DFT results

Crystal; Symmetry; Case; Theory; Cleavage energy [J/m2]
Si3H; P-3m1; two-dimensional crystal, 2-layer slab; rev-vdW-DF2; 0.22
CdSnCl4; C2/m; two-dimensional crystal, 2-layer slab; rev-vdW-DF2; 0.20
ZrSSe; P3m1; two-dimensional crystal, 1 monolayer; rev-vdW-DF2; 0.32
BiSb3Se3Te3; Cm; two-dimensional crystal, 1 monolayer; PET-OMAD-S+D3(BJ) (machine-learned potential); 0.71